First-principles data

compound & space group & theory & result \\
\hline
La2PtAu3Ge4 & P-4m2 & DFT (r2SCAN) & average Bader volume of La 22.1 Å^3; average Bader volume of Pt 22.9 Å^3; average Bader volume of Au 23.5 Å^3; average Bader volume of Ge 17.3 Å^3 \\
Ho2MgSe4 & Fd-3m & r²SCAN+rVV10 & average Bader volume of Ho 15.8 Å^3; average Bader volume of Mg 7.1 Å^3; average Bader volume of Se 38.2 Å^3 \\
Ca2P2Se6 & R-3 & r²SCAN+rVV10 & average Bader volume of Ca 14.3 Å^3; average Bader volume of P 15.0 Å^3; average Bader volume of Se 34.9 Å^3 \\
AuZnIn4 & P4/mmm & DFT (r2SCAN) & average Bader volume of Au 26.3 Å^3; average Bader volume of Zn 18.7 Å^3; average Bader volume of In 24.0 Å^3 \\
C30H48O & P1 & r²SCAN+rVV10 & average Bader volume of C 7.9 Å^3; average Bader volume of H 6.6 Å^3; average Bader volume of O 17.9 Å^3 \\
CrPd6Ga & P4/mmm & DFT (r2SCAN) & average Bader volume of Cr 10.7 Å^3; average Bader volume of Pd 15.8 Å^3; average Bader volume of Ga 11.9 Å^3 \\
TiGeO4 & Cmmm & DFT (r2SCAN) & average Bader volume of Ti 6.7 Å^3; average Bader volume of Ge 6.1 Å^3; average Bader volume of O 11.6 Å^3 \\
HfTaFe2 & P4/mmm & DFT (r2SCAN) & average Bader volume of Hf 13.3 Å^3; average Bader volume of Ta 15.6 Å^3; average Bader volume of Fe 15.3 Å^3 \\